DFT results

WRe2Ge (space group Fm-3m)
functional: r2SCAN
shear modulus G: 61 GPa
tensile modulus: 170 GPa

Ac₃CuSiSe₇ (space group No. 173)
functional: r2SCAN+rVV10
shear modulus G: 29 GPa
tensile modulus: 73 GPa

barium nitridoborate (Ba₃B₂N₄) (space group No. 19)
functional: r2SCAN
shear modulus G: 23 GPa
tensile modulus: 61 GPa

YCu3O4 (space group Pm-3n)
functional: r2SCAN
shear modulus G: 53 GPa
tensile modulus: 145 GPa

Fe₃Pd₁₃ (space group No. 38)
functional: r2SCAN
shear modulus G: 60 GPa
tensile modulus: 163 GPa

Cs₆AlSb₃ (space group No. 194)
functional: r2SCAN+rVV10
shear modulus G: 9 GPa
tensile modulus: 22 GPa

Ni₂V₄MoO₁₅ (space group No. 2)
functional: r2SCAN+U+rVV10
shear modulus G: 50 GPa
tensile modulus: 124 GPa

Mg₂Pt₂SbTe (space group No. 115)
functional: r2SCAN
shear modulus G: 39 GPa
tensile modulus: 104 GPa

La₂AlVO₆ (space group No. 12)
functional: r2SCAN+U
shear modulus G: 60 GPa
tensile modulus: 162 GPa

ordered TiSn₀.₁₂₅Si₁.₈₇₅O₆ (space group No. 1)
functional: r2SCAN
shear modulus G: 65 GPa
tensile modulus: 163 GPa

Sc₅PdGe₂ (space group No. 63)
functional: r2SCAN
shear modulus G: 53 GPa
tensile modulus: 133 GPa

Ta4Mo3C8 (space group I4/mmm)
functional: r2SCAN
shear modulus G: 197 GPa
tensile modulus: 486 GPa